Simulation summary

According to DFT-PBEsol, cubic GaCuPdIr (space group F-43m, No. 216) (at 5 GPa) has a lowest optical phonon frequency at Γ (imaginary shown as negative) of 156.5 cm⁻¹.

At the PET-MAD-S 1.6 (machine-learned potential) level, Ca3SiO (space group Imma) shows a lowest optical phonon frequency at Γ (imaginary shown as negative) of -26.39 cm⁻¹.

According to DFT-HSE06, hexagonal AuLuSi (space group P6<sub>3</sub>mc, No. 186) has a lowest optical phonon frequency at Γ (imaginary shown as negative) of 76.33 cm⁻¹.

At the DFT-r2SCAN level, Ni2Sn3 (space group P-3m1) shows a lowest optical phonon frequency at Γ (imaginary shown as negative) of 68.63 cm⁻¹.

At the PET-MAD-S 1.6 (machine-learned potential) level, KAgCl2 (space group P-4m2) (remark: doubtful) shows a lowest optical phonon frequency at Γ (imaginary shown as negative) of 27.98 cm⁻¹.

According to DFT-r2SCAN, monoclinic ordered LaAl<sub>0.25</sub>Ga<sub>0.75</sub> (space group Cm, No. 8) (-2% isotropic strain within the (001) plane) has a lowest optical phonon frequency at Γ (imaginary shown as negative) of 69.45 cm⁻¹.

According to DFT-HSE06, orthorhombic AlIn<sub>4</sub>P<sub>3</sub>Sb<sub>2</sub> (space group Imm2, No. 44) (at 2 GPa) has a lowest optical phonon frequency at Γ (imaginary shown as negative) of 34.23 cm⁻¹.

At the Hartree-Fock+SOC level, tetragonal HgLiAgSiTe<sub>4</sub> (space group I-4, No. 82) shows a lowest optical phonon frequency at Γ (imaginary shown as negative) of 33.51 cm⁻¹.